Within DFT-HSE06, Ti₂Ag₃NaO₆ [C2/m] is found to have a volume of 12.9 Å³/atom.